Simulation summary

Crystal	System	Theory	Remark	Result
amorphous SiO2 with 4.1 OH per nm²	band of the Si-O stretch of OH bonded to Si (mixed with the bend of OH bonded to Si; the highest in wavenumber of 3 such; one mode per cell) at the reacting site after the step O-H* + HfCl4 → O-HfCl3* + HCl, 1.5 nm² cell	r2SCAN+rVV10	one small patch, and a learned potential made the glass; the product may have lower forms	average bond length for the stretching mode 1.591 Å; longitudinal interatomic force constant (Cartesian IFC) of the bond 32.7 eV/Å²; participation of the named motion in the band 57 %
hydroxylated α-Al2O3(0001), with 15.3 bridging OH per nm²	band of the O-H stretch of hydrogen-bonded OH bonded to two Al (the lower in wavenumber of 2 such; one mode per cell) at the reacting site before the step O-SiMe3* + Al2Me6 → O-Al2Me5* + SiMe4 (earlier: SiMe3(NMe2) binds at O-H and loses NMe2 as HNMe2), 1.4 nm² cell	r2SCAN+rVV10	-	average bond length for the stretching mode 0.973 Å; longitudinal interatomic force constant (Cartesian IFC) of the bond 44.0 eV/Å²; H···O hydrogen bond distance 2.09 Å
TiN(111), with a full layer of NH in the places of the next N	band of the N-H stretch of NH bonded to three Ti (7 modes per cell) at the reacting site before the step N-H* + MoO2Cl2 → N-MoO2Cl* + HCl, 0.9 nm² cell	r2SCAN+rVV10	an idealized termination	average bond length for the stretching mode 1.016 Å; longitudinal interatomic force constant (Cartesian IFC) of the bond 41.4 eV/Å²
amorphous InGaZnO₄ surface model (OH coverage = 6.9 nm⁻²)	band of the Ga-O stretch of O bonded to Ga, In and Sn (mixed with the Sn-O stretch of O bonded to Ga, In and Sn; one mode per cell) at the reacting site before the step O-SnMe3* + H2O → O-SnMe2(OH)* + CH4 (earlier: SnMe4 binds at O-H and loses Me as CH4), computational cell 1.2 nm² in area	r2SCAN+rVV10	one small patch, and a learned potential made the glass	average bond length for the stretching mode 1.854 Å; longitudinal interatomic force constant (Cartesian IFC) of the bond 12.3 eV/Å²; participation of the named motion in the band 42 %
Si (001) (2×1 phase, H-capped elsewhere)	band of the Si-O stretch of OH bonded to Si (mixed with the bend of OH bonded to Si; motion of the slab's own bonds; the lower in wavenumber of 2 such; one mode per cell) at the reacting site after the step H2O(g) → OH* + H* (at the two atoms of one dimer (bare Si and bare Ge)), computational cell 2.4 nm² in area	rev-vdW-DF2	the product may have lower forms	average bond length for the stretching mode 1.677 Å
β-Si3N4(0001) with 6.0 NH2 and 6.0 NH per nm²	band of the Si-N stretch of NH2 bonded to Si (mixed with the motion of the slab's own bonds; 4 modes per cell) at the reacting site after the step Mo(CO)6 → Mo(CO)5* + CO, 1.5 nm² cell	PBEsol	the product may have lower forms	average bond length for the stretching mode 1.731 Å
AlN(10-10), with one NH2 on each top Al and one H on each top N	band of the Al-N stretch of NH2 bonded to Al (mixed with the rock of NH2 bonded to Al; motion of the slab's own bonds; 5 modes per cell) at the reacting site after the step N-H* + MoO2Cl2 → N-MoO2Cl* + HCl, 0.9 nm² cell	r2SCAN+rVV10	the product may have lower forms	average bond length for the stretching mode 1.822 Å; longitudinal interatomic force constant (Cartesian IFC) of the bond 16.0 eV/Å²; participation of the named motion in the band 63 %
bare hexagonal-structure La₂O₃(0001) slab	band of the La-O stretch of O bonded to Hf and two La (mixed with the Hf-Cl stretch of Cl bonded to Hf; one mode per cell) at the reacting site after the step HfCl4 → HfCl3* + Cl*, computational cell 1.2 nm² in area	rev-vdW-DF2	other bonds also changed, which the equation doesn't show; the product may have lower forms	average bond length for the stretching mode 2.544 Å
clean Ir(111)	band of the antisymmetric Ru-O stretch of O bonded to Ir and Ru (one mode per cell) at the reacting site after the step RuO4 → RuO3* + O*, computational cell 1.0 nm² in area	r2SCAN+rVV10	the product may have lower forms	average bond length for the stretching mode 1.812 Å; longitudinal interatomic force constant (Cartesian IFC) of the bond 20.9 eV/Å²
hydroxylated monoclinic HfO2(-111), with 2.3 terminal OH and 2.3 bridging OH per nm²	band of the C-C stretch of CH2 bonded to C and Si (mixed with the rock of CH3 bonded to C; wag of CH2 bonded to C and Si; the higher in wavenumber of 2 such; one mode per cell) at the reacting site after the step O-H* + Si(nPr)Cl3 → O-Si(nPr)Cl2* + HCl, 1.3 nm² cell	rev-vdW-DF2	the product may have lower forms	average bond length for the stretching mode 1.533 Å
bare Ru(0001)	band of the Ru-O stretch of O bonded to Mo and Ru (one mode per cell) at the reacting site after the step MoO2Cl* → MoO2* + Cl* (earlier: MoO2Cl2 dissociates at its bond to Cl), 1.0 nm² cell	PBEsol	the product may have lower forms	average bond length for the stretching mode 2.049 Å
bare Mo(110)	band of the symmetric C-H stretch of CH2 bonded to C and three Mo (one mode per cell) at the reacting site before the step Et* + H* → C2H6 (earlier: C2H6 dissociates at a bond to H), 1.1 nm² cell	r2SCAN+rVV10	-	average bond length for the stretching mode 1.126 Å; longitudinal interatomic force constant (Cartesian IFC) of the bond 22.3 eV/Å²